Calculations on Al5NAs2Sb2 (R3m) with MS1 yield a formation energy of -0.25 eV per atom.

With SOGGA, we obtain for LaY2Fe9 (R-3m, no. 166) (remark: doubtful: it includes the strain energy of another functional's geometry) a formation energy of 0.01 eV per atom.

Calculations on Sc3NiZn2 (P-3m1) with DFT-r2SCAN yield a formation energy of -0.42 eV per atom.

With DFT-r2SCAN, we obtain for Na2O (I4_1/amd, no. 141) a formation energy of -1.16 eV per atom. As measured, Na2O (Fm-3m) has a formation enthalpy of -99 kcal/mol (298 K).

With DFT-r2SCAN, we obtain for ordered Zr0.5Ti1.5N (Imma, no. 74) a formation energy of -1.42 eV per atom.

With DFT-r2SCAN, we obtain for Ru3Co5 (Pmm2, no. 25) (remark: doubtful: it includes the strain energy of another functional's geometry) a formation energy of 0.18 eV per atom.

With rVV10, we obtain for BaSbTe2F (C2/m, no. 12) a formation energy of -1.61 eV per atom.

Calculations on Zr2CoRuSi2 (C2/m) with DFT-r2SCAN yield a formation energy of -0.85 eV per atom.